Calculated properties

Crystal & Symmetry & Method & Volume [Å³/atom] \\
\hline
ordered W$_{0.5}$Mo$_{1.5}$N$_{3}$ & C2/m, no. 12 & r2SCAN meta-GGA & 10.8 \\